SCl4 (space group #12) was studied in r2SCAN+D4, where its net magnetization equals 0.00 μB/atom.